First-principles data

- hexafluorobutadiene adsorbed on a free sheet of graphene, adsorbed without dissociation, 0.77/nm²: r2SCAN+rVV10 (remark: not checked against measurements) Ead (negative values indicate attraction to the surface) -0.49 eV
- Zn(C2H5)F on the (110) surface of tungsten: rev-vdW-DF2 (remark: this method missed its lab check on binding energies; an adsorbate has partly split) adsorption free energy in the harmonic approximation at 200 °C and 10 Pa -0.88 eV, adsorption free energy in the harmonic approximation at 300 °C and 10 Pa -0.65 eV, adsorption free energy in the harmonic approximation at 400 °C and 10 Pa -0.41 eV
- a shorted capacitor of tetragonal (P4mm) PbTiO3 (001) between Pt(001) electrodes, 16 cation planes thick, ending in TiO2 below and PbO above, fcc Pt strained to fit the film, abrupt single-domain model, polarized toward the top interface, at the interface that the polarization points toward: r2SCAN+rVV10 (remark: not checked against measurements) areal number density of film Pb to electrode Pt contacts 6.6 per nm², shortest Pb(film)–Pt(electrode) distance 2.66 Å, average Pb–Pt contact length (Pb in the film, Pt in the electrode) 2.66 Å
- gaseous (CH3)2CNC(CH3)NC(CH3)3: ωB97M-V//ωB97X-D3(BJ) (remark: not checked against measurements; the ion is at best metastable) electron affinity (adiabatic) -0.29 eV
- amorphous In-Zn-O with In:Zn = 1:3, Zn atom (bonded to 4 O; 2.42 Å from the defect) at interstitial H (charge +1; as a hydroxyl; nearest metals Zn at 2.3 Å, Zn at 2.4 Å, Zn at 2.4 Å, Zn at 2.6 Å and Zn at 2.6 Å): r2SCAN (remark: not checked against measurements; a learned potential made the glass; without the cell's charged background, about 0.2 eV higher per unit of positive charge; with the core hole its sign may differ) Zn 1s binding energy shift without final-state effects, relative to the Zn average in the defect-free film 0.02 eV, change in the atom's initial-state Zn 1s binding energy on introducing the defect 0.10 eV
- atomic Si adsorbed on Si-terminated C54-TiSi2(111) precovered with 8.8 Si per nm², 1.36 nm² of surface per periodic cell: rev-vdW-DF2 nearest-neighbour distance from adsorbate Si to surface Si 2.53 Å, d_min(Si–Ti), adsorbate Si to surface Ti 2.78 Å
- gaseous SbCl2(NiPr2): PBE0-D3(BJ) Sb-L bond length (L bound through Cl) 2.363 Å, Sb-L bond length (L bound through N) 1.980 Å, IAO partial charge of the central Sb atom 1.06 e, Q_Bader of the central Sb 1.60 e
- the bcc Mo(110) / 7.2 N atoms per nm² / hcp Ru(0001) junction, listed from the bottom up, matched at 14:15 surface cells, strained by up to 1.4%, each crystal's close-packed rows turned from the last one's by 11°: PBEsol (remark: the same calculation in r2SCAN missed its lab check; an idealized interface; the parted faces rebuild) W_sep at the weakest cut 4.34 J/m^2
- interstitial O at the Σ3 (111)[1-10] STGB in CsCl-structured NiAl, solute coverage 3.52 atoms/nm²: r2SCAN + Landauer transport (remark: this method missed its lab check on pure metals' clean boundaries; may not be converged) added area-specific resistance vs. the undoped boundary 0.203 fΩ m², areal resistance 0.902 fΩ m², average electron reflection coefficient 49.4 %, area-normalized Landauer conductance 0.5471 ×10¹⁵ S/m²
- gas-phase DEA channel B(SiCl3)Cl2 + e⁻ → BCl2⁻ + SiCl3: CCSD(T)//ωB97X-D3(BJ) (remark: not checked against measurements) thermochemical reaction threshold ΔE(0 K) 2.34 eV
- gaseous GaMe2(CH2tBu), name: dimethyl(neopentyl)gallium: ωB97X-D3(BJ) Ga partial atomic charge (Hirshfeld) 0.50 e, stockholder (Hirshfeld) charge on each methyl ligand -0.18 e, Hirshfeld charge on the neopentyl ligand -0.15 e
- NH2 adsorbed on amorphous SiO2 (F: 4.1 nm⁻²), adsorbed without dissociation, 0.69/nm²: RPBE-D3//r2SCAN+rVV10 (remark: not checked against measurements; one small patch, and a learned potential made the glass; the surface is metastable, as it has a lower form) Ead (negative values indicate attraction to the surface) -0.28 eV